Computed values

CuAuBa (space group P-6m2, #187)
functional: BLYP
density of states within about 0.2 eV of the Fermi level: 0.372 states/eV per atom
mean Fermi velocity: 6.073 10⁵ m/s
shear modulus (Hill average): 20.12 GPa
Young's modulus (Hill average): 53.23 GPa
elastic constant C11: 83.00 GPa
elastic constant C12: 47.27 GPa

Heusler TiPd2Sn (space group Fm-3m)
functional: vdW-DF3-opt2
density of states within about 0.2 eV of the Fermi level: 0.613 states/eV per atom
mean Fermi velocity: 3.479 10⁵ m/s